Computed values

* monoclinic Y3PSe2 (space group C2/m, no. 12): N12 volume 22.4 A^3/atom
* tetragonal BeCuGe2As4 (space group I-42m, no. 121): HSE volume 20.5 A^3/atom